DFT results

According to r²SCAN+rVV10, the reaction C6H11O* + H2 → C6H12O + H* at a full inhibitor layer of 3-hexyne (bound by hexyne + H* → C6H11*; 2.5 per nm²) on amorphous HfO2 with 6.7 OH per nm² (1.19 nm² cell) (remark: one patch of a glass that a learned potential made; the reference surface relaxed to a lower form) has a d(H–Hf) of the new bond in the product of 1.89 Å.